DFT results

crystal & system & method & remark & ¹¹⁵In Fermi contact hyperfine coupling [MHz] & ¹¹⁵In A-tensor principal value (smallest by absolute value) [MHz] & principal value of A(¹¹⁵In) with the second-largest magnitude [MHz] & largest-magnitude principal value of the ¹¹⁵In hyperfine tensor [MHz] \\
\hline
amorphous InGaZnO4 (cooled at 270 K/ps) & In atom (neighbours O at 2.06, 2.07, 2.13, 2.16 and 2.24 Å; nearest metal Zn at 2.87 Å; 7.41 Å from the defect) at an O vacancy holding one H (charge 0; as H on metal; the missing O was bonded to 2 In and 2 Zn; nearest metals Zn at 1.7 Å, Zn at 1.7 Å, In at 2.7 Å, Ga at 3.0 Å and In at 3.2 Å) & HSE06 on r²SCAN geometries & not checked against measurements; a learned potential made the glass; the structure isn't a minimum in HSE06; it may ionize in a larger cell; this method's Ga and In couplings were 30 to 70% too small in two measured radicals; the isotropic part lacks core polarization; this form is never the stable one in HSE06 & 89.0 & 86.0 & 86.0 & 97.0 \\